- aqueous-phase reaction between CH3C(O)OOH and GeH3(GeH3) forming CH3COOH and GeH2(OH)(GeH3), 1 M undissociated species in pure water, implicit solvent only: ωB97M-V/SMD//B3LYP-D4 (remark: checked against only a few measurements) Gibbs energy of reaction at 25 °C -356.8 kJ/mol, electronic energy of reaction -364.6 kJ/mol
- the aqueous reaction SiF2(OSiH3)2 + H2O → SiH3(OH) + SiF2(OH)(OSiH3), undissociated molecules at 1 mol/L in pure water, no explicit solvent: LC-ωPBE-D3(BJ)/SMD//B3LYP-D4 (remark: checked against only a few measurements) Gibbs energy of reaction at 25 °C 9.4 kJ/mol
- aqueous reaction HOOCCOOH + Sn(OH)2(CH3)(OSn(OH)2(CH3)) → Sn(OH)3(CH3) + Sn(OH)2(CH3)(OC(O)(C(O)(OH))), 1 M undissociated species in pure water, implicit solvent only: ωB97M-V/SMD//B3LYP-D4 (remark: checked against only a few measurements) Gibbs energy of reaction at 25 °C -24.3 kJ/mol, electronic energy of reaction -5.2 kJ/mol
- the aqueous reaction H2O + Si(OH)3(OGe(OH)3) → Si(OH)4 + Ge(OH)4, undissociated molecules at 1 mol/L in pure water, no explicit solvent: ωB97M-V/C-PCM//B3LYP-D4 (remark: checked against only a few measurements) Gibbs energy of reaction at 25 °C 0.0 kJ/mol
- aqueous-phase reaction between H2O and GaCl2(PH2)(H2O) forming PH3 and GaCl2(OH)(H2O), 1 M undissociated species in pure water, implicit solvent only: ωB97M-V/C-PCM//B3LYP-D4 (remark: checked against only a few measurements) Gibbs energy of reaction at 25 °C -12.3 kJ/mol
- aqueous reaction H2O2 + H14Si9 (SMILES [SiH2]1[SiH]2[SiH2][SiH]3[SiH2][SiH]1[SiH2][SiH]3[SiH2]2) → H2O + H14OSi9 (SMILES O1[SiH2][SiH]2[SiH2][SiH]3[SiH2][SiH]1[SiH]([SiH2]2)[SiH2]3), 1 M undissociated species in pure water, implicit solvent only: ωB97M-V/C-PCM//B3LYP-D4 (remark: checked against only a few measurements) Gibbs energy of reaction at 25 °C -473.8 kJ/mol
- aqueous-phase reaction between Si(OH)(CH3)2(OSiH3) and HF forming SiF(OH)(CH3)2 and SiH3(OH), 1 M undissociated species in pure water, implicit solvent only: DLPNO-CCSD(T)/CBS//B3LYP-D4 plus ωB97M-V/SMD solvation (remark: checked against only a few measurements; the continuum hydrates HF too weakly) Gibbs energy of reaction at 25 °C -33.4 kJ/mol
- aqueous-phase reaction between CH3C(O)OOH and SiH(OH)(SiH3)(SnH3) forming CH3COOH and Si(OH)2(SiH3)(SnH3), 1 M undissociated species in pure water, implicit solvent only: DLPNO-CCSD(T)/CBS//B3LYP-D4 plus ωB97M-V/SMD solvation (remark: checked against only a few measurements) Gibbs energy of reaction at 25 °C -442.7 kJ/mol
- the aqueous reaction H3PO4 + Hf(OH)3(OAl(OH)2(H2O)) → P(O)(OH)2(OHf(OH)3) + Al(OH)3(H2O), undissociated molecules at 1 mol/L in pure water, no explicit solvent: PBE0-D3(BJ)/SMD//B3LYP-D4 (remark: checked against only a few measurements) Gibbs energy of reaction at 25 °C -10.7 kJ/mol
- the aqueous reaction HF + SiF(OH)3 → H2O + SiF2(OH)2, undissociated molecules at 1 mol/L in pure water, no explicit solvent: DLPNO-CCSD(T)/CBS//B3LYP-D4 plus ωB97M-V/SMD solvation (remark: checked against only a few measurements; the continuum hydrates HF too weakly) Gibbs energy of reaction at 25 °C -30.2 kJ/mol
- reaction in water with HF and Sn(OH)3(OSn(OH)3) as reactants and SnF(OH)3 and Sn(OH)4 as products, 1 M undissociated species in pure water, implicit solvent only: r2SCAN-D4/SMD//B3LYP-D4 (remark: checked against only a few measurements; the continuum hydrates HF too weakly) Gibbs energy of reaction at 25 °C -37.4 kJ/mol
- Si(NH2)3(OSiH3) + H3PO4 = Si(NH2)3(OP(O)(OH)2) + SiH3(OH) (aqueous, forward reaction), 1 M undissociated species in pure water, implicit solvent only: ωB97M-V/C-PCM//B3LYP-D4 (remark: checked against only a few measurements) Gibbs energy of reaction at 25 °C -14.1 kJ/mol
- aqueous-phase reaction between H2O2 and Ge(OH)(GeH3)(SiH3)2 forming H2O and Ge(OH)(GeH3)(SiH3)(OSiH3), 1 M undissociated species in pure water, implicit solvent only: r2SCAN-D4/SMD//B3LYP-D4 (remark: checked against only a few measurements) Gibbs energy of reaction at 25 °C -433.5 kJ/mol
- conversion of [SiH2(BH3)(SiH2OH)]⁻ and HF to [SiH3(BH3)]⁻ and SiH2F(OH) in water, 1 M undissociated species in pure water, implicit solvent only: PBE0-D3(BJ)/SMD//B3LYP-D4 (remark: ωB97M-V favors borates' fluorination far too much, to judge by measurements; the continuum hydrates HF too weakly; continuum solvation is poor at so high a charge) Gibbs energy of reaction at 25 °C -125.6 kJ/mol
- reaction Si(OH)3(N(CH3)2) + H2O = CH3(NHCH3) + Si(OH)4 (aqueous, as written), 1 M undissociated species in pure water, implicit solvent only: r2SCAN-D4/SMD//B3LYP-D4 (remark: checked against only a few measurements) Gibbs energy of reaction at 25 °C -66.4 kJ/mol
- the aqueous reaction HF + Si(OH)3(OSiH3) → H2O + SiF(OH)2(OSiH3), undissociated molecules at 1 mol/L in pure water, no explicit solvent: r2SCAN-D4/SMD//B3LYP-D4 (remark: checked against only a few measurements; the continuum hydrates HF too weakly) Gibbs energy of reaction at 25 °C -34.9 kJ/mol
- aqueous-phase reaction between CH3C(O)OOH and SiHF(GeH3)2 forming CH3COOH and SiHF(GeH3)(OGeH3), 1 M undissociated species in pure water, implicit solvent only: ωB97M-V/C-PCM//B3LYP-D4 (remark: checked against only a few measurements) Gibbs energy of reaction at 25 °C -455.5 kJ/mol